{"compound": "wurtzite GaN co-doped with Sr (25% of cation sites) and Si (25% of cation sites)", "system": "σ = 0, monodomain, single SQS configuration, Ga24Sr12Si12N48", "method": "r2SCAN", "remark": "not checked against measurements; functionals disagree widely", "piezoelectric tensor component e33 [C m⁻²]": -0.50}